Simulation summary

| Formula | System | Theory | S(TS) − S(separated reactants) at 298 K and 1 bar on the singlet spin surface [J/(mol K)] | ΔE_ZPE (singlet TS minus separated reactants) [kJ mol⁻¹] |
|---|---|---|---|---|
| gas-phase ligand exchange Ru(acac)2(CO)2 + SiH2Cl2 → Ru(acac)Cl(CO)2 + SiH2ClOC(CH3)(CHC(CH3)(O)) | acac: acetylacetonate | ωB97X-D3(BJ) (ωB97X-V for some structures) | -189.9 | 0.6 |